Simulation summary

glassy InGaZnO4, O atom (bonded to 2 In, 1 Ga and 1 Zn; 3.38 Å from the defect) at an O vacancy holding one H (charge +1; as H on metal; the missing O was bonded to 1 In, 1 Ga and 2 Zn; nearest metals Zn at 2.1 Å, Ga at 2.1 Å, In at 2.1 Å, Zn at 2.3 Å and Zn at 3.3 Å) by DFT (r2SCAN) (remark: such values missed their lab check; a learned potential made the glass) => C_Q(¹⁷O) 3.35 MHz, EFG asymmetry parameter η 0.53